| Crystal | Space group | Case | Theory | Sb Mössbauer shift δ (w.r.t. InSb) [mm/s] | Sb Mössbauer quadrupole coupling constant e²qQ [mm/s] | EFG V_zz (Sb) [×10²¹ V/m²] | η_Q(Sb) |
|---|---|---|---|---|---|---|---|
| hexagonal Zr6RhSb2 | P-62m | 121Sb Mössbauer effect | r²SCAN | 2.11 | -0.31 | 0.70 | 0.00 |